DFT results

## half-Heusler MgPtSn
derived from the RPA on a second structure type (on r2SCAN's orbitals) results
absolute RPA energy difference relative to the PbFCl-type structure: 134 meV/atom